Mg on Ga's site in ZnInGaO4 in R3m (ordered model, charge -1, no free-carrier scattering, 1e20 defects/cm³) was studied in HSE06 (partly with r²SCAN force constants) + T-matrix and Boltzmann transport (remark: the same calculation in r2SCAN missed its lab check on dopants that give free carriers; the defect's scattering is probably a little low; the real, disordered material conducts heat much less well), where its lattice thermal conductivity at 300 K (perpendicular to c) equals 27.0 W/(m K) and its lattice thermal conductivity at 300 K (along c) equals 19.1 W/(m K).